Calculated properties

- CsTlCaSi4O10 (P-1): DFT (PBEsol) formation energy -2.7 eV per atom
- GdFeO3-type NaO3Pa: r2SCAN meta-GGA formation energy -3.3 eV per atom
- O3SbTl (P6_322): r²SCAN+rVV10 formation energy -1.4 eV per atom
- AuNTi2 (Cmcm): revTPSS formation energy -1.2 eV per atom
- Al7BeCsMgO18V2 (R3m): r2SCAN meta-GGA formation energy -3.0 eV per atom
- I2O3Pb4 (Pbam): r²SCAN+rVV10 formation energy -1.1 eV per atom
- Hg6Pd2S6Ta3 (P321): r2SCAN meta-GGA formation energy -0.7 eV per atom
- CuAu2Zn (Fm-3m): r2SCAN meta-GGA formation energy -0.1 eV per atom
- BiO3Rb3 (P2_13): r²SCAN+rVV10 formation energy -1.5 eV per atom
- F4HgMg3O2 (C2/m): HSE06 hybrid DFT formation energy -2.8 eV per atom
- Sr3Ge2As4 (P-1): DFT (PBEsol) formation energy -0.8 eV per atom
- alpha-AgGaO2 (R-3m): r2SCAN meta-GGA formation energy -1.4 eV per atom
- N3PaYb2 (C2/m): r2SCAN meta-GGA formation energy -1.8 eV per atom
- DyO6Rb3Sc2 (P6_3/mcm): HSE06 hybrid DFT formation energy -2.8 eV per atom
- S2Sc4Te (Cmcm): r2SCAN meta-GGA formation energy -1.6 eV per atom
- Cs3Sb4 (Cmcm): r2SCAN meta-GGA formation energy -0.5 eV per atom
- IrSn4 (P3_121): r2SCAN meta-GGA formation energy -0.2 eV per atom
- ordered Mg0.75Zn0.25Se (I-42m): r²SCAN+rVV10 formation energy -1.3 eV per atom
- VZn4Zr (P6_3mc): r2SCAN meta-GGA formation energy -0.3 eV per atom
- SbTc (P2_13): r2SCAN meta-GGA formation energy 0.1 eV per atom
- InGa3Sb4 (P-43m): r²SCAN+rVV10 formation energy -0.2 eV per atom
- CsScTe2 (R-3m): r2SCAN meta-GGA formation energy -1.5 eV per atom
- AsCu3SSe3 (Cm): r2SCAN meta-GGA formation energy -0.2 eV per atom
- beta′-RuTa: r2SCAN meta-GGA formation energy -0.4 eV per atom
- CuNiSbZn2 (P3m1): r²SCAN+rVV10 formation energy 0.0 eV per atom
- Zr3SnO8 (P-43m): r2SCAN meta-GGA formation energy -3.2 eV per atom
- AlF31Mg3OZn12 (Cm): r²SCAN+rVV10 formation energy -2.9 eV per atom
- Ni3V (P2_1/m): r2SCAN meta-GGA formation energy -0.2 eV per atom
- Pb5Bi21MnThTe20Se4S4 (Cm): r²SCAN+rVV10 formation energy -0.4 eV per atom
- AgCu2O4 (C2/m): r²SCANh formation energy -0.4 eV per atom
- In2NSc2 (R-3m): r2SCAN meta-GGA formation energy -1.0 eV per atom
- FeO3V (R-3): r²SCAN+U formation energy -2.1 eV per atom